{"formula": "Lu2ScInGaN5", "sg": "Imm2", "xc": "DFT (LDA)", "remark": "doubtful: it includes the strain energy of another functional's geometry", "mixing enthalpy with respect to Imm2 Sc3InGaN5 and Imm2 Lu3InGaN5 [meV/atom]": 7.229}